{"formula": "In2Ge", "sg": "Fm-3m", "xc": "vdW-DF-cx", "lowest optical phonon frequency at Γ (imaginary shown as negative) [cm⁻¹]": 92.98}